Cl4ORe (I4, #79); r2SCAN+rVV10; net magnetic moment 0.00 μB per atom
Sr2Cu2O3 (Fdd2); r2SCAN meta-GGA; net magnetic moment 0.00 μB per atom
TaNi4CuZn4 (R-3m); r2SCAN meta-GGA; net magnetic moment 0.00 μB per atom
P4Ru3Y (Pnnm, #58); r2SCAN+rVV10; net magnetic moment 0.00 μB per atom
Ba3Fe4O9 (Im-3, #204); r2SCAN+U; net magnetic moment 0.16 μB per atom
As2MgSe6Zr (C2/m, #12); r2SCAN+rVV10; net magnetic moment 0.00 μB per atom
Br2Cl4STc2 (C2/m, #12); r2SCAN+rVV10; net magnetic moment 0.00 μB per atom
Nb6NiCu (Pm-3); r2SCAN meta-GGA (remark: the magnetic order is undecided); net magnetic moment 0.09 μB per atom
Be2C2Si (P63mc, #186); r2SCANh; net magnetic moment 0.00 μB per atom
CdGa2O2 (P21/c); r2SCAN meta-GGA; net magnetic moment 0.00 μB per atom
NaSrAuHgAs2 (Pmma); DFT (PBEsol); net magnetic moment 0.00 μB per atom
Mg3N3Y (P63/mmc, #194); r2SCAN meta-GGA; net magnetic moment 0.00 μB per atom
GeHfO4 (I41/a, #88); r2SCAN meta-GGA; net magnetic moment 0.00 μB per atom
Ba3BiSnO4 (C2/m); r2SCAN meta-GGA; net magnetic moment 0.00 μB per atom
Co3La2Ru (C2/m, #12); r2SCAN meta-GGA; net magnetic moment 0.00 μB per atom
Cu3O2F2 (P21/c); r2SCAN+U+rVV10; net magnetic moment 0.00 μB per atom